cubic indium(III) phosphide (space group F4̄3m, cubic), N–vacancy complex (N_P–V_P), q = -1, point group C1
functional: RPBE at r²SCAN's lattice
average distance between the defect N and its 4 neighbouring In atoms in a supercell of 64 lattice sites sampled at a single k-point: 2.257 angstrom